DFT results

We ran r²SCAN+rVV10 on a surface Al atom (bonded to 4 O, and to N of the adsorbate; 1.7 Å below the adsorbate-free surface's top heavy atom) beside intact adsorbed ZrCp(NMe2)3 on amorphous Al<sub>2</sub>O<sub>3</sub> bearing 7.2 OH groups per square nanometer (surface coverage 0.45 nm⁻²) (remark: one small patch, and a learned potential made the glass; the surface is metastable, as it has a lower form; at best metastable, as a reacted form is lower; a bond of the surface opens) and found that its Al-O bond length (min) is 1.83 Å, its longest Al-O bond distance is 1.99 Å and its substrate–adsorbate bond distance d(Al–N) is 1.98 Å.